AlGa3P2Bi2 [C2] by PBEsol+D3(BJ) => energy of mixing from Al2PBi and Ga2PBi in the I-42d structure 2.158 meV/atom